Calculated properties

compound  symmetry  case  theory  remark  result
monoclinic HfO$_{2}$  -  nitrogen interstitial defect next to hafnium-site niobium (N$_{i}$–Nb$_{Hf}$), charge -1, spin 1/2, about C1 symmetry, nucleus: Nb with 7 O at 2.00 to 2.33 Å and 1 N at 2.10 Å, part of the defect and with the most spin  r2SCAN on HSE06 geometries  transition-metal guests' couplings missed their lab check; this charge is never the stable one; the orbital term is left out, and may be large; in a test radical the isotropic part was over 25% off the all-electron value  anisotropic hyperfine constant b of ⁹³Nb (A∥ = a + 2b) -81.4 MHz
α-cristobalite SiO$_{2}$(101) surface with 4.9 single silanol groups per nm²  -  C atom (in C10H10LaO3; bonded to H and 2 C; C-C 1.38 to 1.42 Å) of the adsorbed product of the step O-La(C5H5)2* + O3 → O-La(C5H5)(C5H5O3)* (earlier: LaCp3 binds at O-H and loses Cp as CpH), adsorbed at an areal density of 0.61/nm²  r2SCAN+rVV10  the product may have lower forms  bonded C–H distance 1.09 Å; perpendicular height above the outermost heavy atom of the adsorbate-free substrate 2.8 Å
rhenium segregated at the Cu(111)∥Ru(0001) coincidence interface  -  energetically most stable site, one solute per 0.72 nm², matched 13:12 in surface cells, 16.1° rotated, Ru at -2.7% and -2.7% strain  DFT-r2SCAN  an idealized interface, with no sites tried inside the Ru  distance between the rhenium solute and its closest ruthenium neighbor 2.46 Å; distance between the rhenium solute and its closest copper neighbor 2.50 Å; Q$_{Bader}$(Re solute) 0.14 e; V$_{Vor}$(Re solute) 12.5 Å3
additional silver atom in the amorphous W$_{50}$Si$_{20}$N$_{30}$ matrix  -  initially placed in the largest voids and relaxed, averaged over sites  PBEsol on r2SCAN geometries  the same calculation in r2SCAN missed its lab check; a learned potential made the glass; the glass settled further at some sites; other atoms move most in some hops; some hops don't start from their lowest state; single hops understate the barrier to diffusion  lowest barrier for a single hop 1.82 eV; E$_{sol}$(TS) of the lowest-barrier hop, ref. bulk Ag 3.17 eV
clean RuO$_{2}$(110)  -  ordered monolayer of the sulfonic acid C4H10O3S (R-SO3H → RSO3* + H*, R = butyl, H* on a surface anion), molecular coverage 2.55 nm⁻², 1 per periodic cell  rev-vdW-DF2  not checked against measurements; r2SCAN+rVV10's magnetism here may be an artefact; without spin, though the layer may be magnetic  ΔE$_{rxn}$ per molecule (vs uncoated surface + gas, negative if favourable) -3.37 eV; reaction energy per unit area relative to the uncoated surface and gas-phase molecules (negative = favorable) -8.6 eV/nm²
Hf$_{0.5}$Zr$_{0.5}$O$_{2}$, tetragonal, S.G. P42/nmc, cation sites 6.25% Ga and 6.25% P  -  fully relaxed Hf$_{14}$Zr$_{14}$Ga$_{2}$P$_{2}$O$_{64}$ supercell, one special quasi-random structure  r2SCAN+rVV10  the tetragonal cell is distorted, and is tetragonal only on average  ECN of Ga 4.9; average bond length of Ga 1.934 Å; ECN of Hf 6.3; average bond length of Hf 2.117 Å; ECN of Zr 6.6; average bond length of Zr 2.143 Å
Sn-doped antipolar orthorhombic Pbca ZrO$_{2}$ with 6.25% of the cation sites occupied by Sn  -  Zr$_{30}$Sn$_{2}$O$_{64}$ SQS supercell, one configuration, matched to the polar phase's (001) plane at -2% biaxial strain, own lowest-energy orientation  r2SCAN+rVV10  not checked against measurements  shortest cell edge in the pseudocubic setting 4.956 Å; b$_{pc}$ (a$_{pc}$ ≤ b$_{pc}$ ≤ c$_{pc}$) 5.170 Å; longest pseudocubic lattice parameter 5.259 Å
gas-phase dissociative electron attachment e⁻ + TiCl2(OMe)2 → TiCl(OMe)2 + Cl⁻  -  -  CCSD(T)//ωB97X-D3(BJ)  not checked against measurements; some of this molecule's thresholds have a large triples correction  0 K thermochemical threshold energy 0.71 eV
shorted metal-ferroelectric-metal structure of Pca2_1 ZrO$_{2}$(001) with W(110) as top and bottom electrodes  -  8 cation planes thick, bcc W strained to fit the film, abrupt single-domain model, polarization counted from cubic fluorite, with 1 O added for each outermost cation at its top interface  PBEsol with a finer k-mesh on r2SCAN+rVV10 geometries  not checked against measurements  areal energy difference ΔE/A (polarised up minus polarised down) -0.04 J/m²
amorphous SiOₓ with x = 1.75 (modelled as Si40O70)  -  reaction Si-O + HBr → Si-Br + H-O of one molecule with one Si-O bond, at one 1.62 Å bond picked as typical, with the attacked Si bonded to 4 O, and the leaving O to 2 Si at an angle of 127° to the bond  r2SCAN on r2SCAN+rVV10 geometries  barely checked against measurements; the glass is a bond-switching model; probably about 0.2 eV too low, to judge by coupled cluster on molecules; the attacked bond doesn't fully break  energy of the activated complex relative to the free gas and the bare glass 1.97 eV; activation barrier ΔE‡ referenced to the molecule's most stable precursor state at the bond 1.80 eV
interstitial oxygen in amorphous In$_{2}$O$_{3}$  -  at a site where it relaxes in charge state 0 to a peroxide ion, with O–In bonds of 2.17, 2.46 and 2.46 Å on one O and 2.12 and 2.22 Å on the other  DD-PBE0  a learned potential made the glass; not checked against measurements, and a related check on crystals missed; a single hole may be bound too weakly; one site in one model; may include the glass's own relaxation; includes a lasting rearrangement of the glass  U_eff -0.55 eV
aqueous-phase scission of the silicon–oxygen bond in SiF$_{3}$-OSiH$_{3}$ (a molecular model for SiO$_{2}$) by the F⁻ ion  -  4 additional explicit H₂O, etchant at 1 mol L⁻¹, associative reaction path  ωB97M-V/C-PCM//B3LYP-D4  this method missed its lab check  ΔG of the first intermediate (adduct) vs. separated reactants at 25 °C -31.5 kJ/mol; G$_{rel}$(TS2) at 25 °C (Si–O bond making, isolated reactants = 0) -17.9 kJ/mol; Gibbs free energy of the second intermediate (adduct) relative to the separated reactants at 25 °C -34.9 kJ/mol; free energy of adduct intermediate IM3 with respect to the isolated reactants at 25 °C 3.8 kJ/mol; ΔG(separated reactants → adduct Int4) at 25 °C -15.7 kJ/mol; free energy of TS5 (Si-O bond breaking) at 25 °C with respect to the separated reactants -11.4 kJ/mol
2H-CdS (P6₃mc) with Al substituting for 1.39% of the Cd, 2.8×10²⁰ cm⁻³  -  periodic dopant array, charge state q = 0, cell fixed to the undoped r2SCAN+rVV10 lattice, no SOC  LAK on r2SCAN geometries  not checked against measurements  ratio of doped to pristine band group velocity at the Fermi level, with supercell folding corrected for 1; unfolded-band spectral weight at k$_{F}$ 98 %; proportion of the band's wavefunction weight on Al sites at E = E$_{F}$ 0.5 %; host band weight on the substitution site before doping (at the Fermi surface) 0.7 %
clean (0001) surface of cobalt  -  C atom (in C2H5; bonded to 3 H and C) of the adsorbed product of the step ZnEt* → Zn* + Et* (earlier: ZnEt2 dissociates at its bond to Et), adsorbed at an areal density of 1.19/nm²  r2SCAN on r2SCAN+rVV10 geometries  the product may have lower forms  atoms-in-molecules (AIM) charge on C in the ground state -0.02 e; net Bader charge of the core-ionized carbon atom, core-hole charge included -1.11 e; core-hole-induced increase in the adsorbate's Bader electron count (overestimates CT) 0.59
gaseous MoS2  -  name: molybdenum disulfide  G0W0@ωB97X-D3(BJ)//ωB97X-D3(BJ)  not checked against measurements  binding energy of occupied level 13, counted from the highest, with levels of like energy grouped 20.2 eV; binding energy of occupied level 14, counted from the highest, with levels of like energy grouped 20.5 eV
MgZn7Se8  F-43m  C on Se's site, an ordered alloy, on the 16e site with 3 Zn + 1 Mg neighbours at a mean 2.47 Å  DD-RSH-CAM  -  PL FWHM (300 K, electron capture, initial charge 0) 0.44 eV